DFT results

1. AlPtNi (Pnma, no. 62): LDA volume 12.7 Å³/atom
2. Ni5Co3 (P2/m, no. 10), neutral Ni vacancy (VNi) (site 3 of 3), supercell of 32 atoms, under nickel-rich conditions: PET-OMat-S (machine-learned potential) formation energy 1.67 eV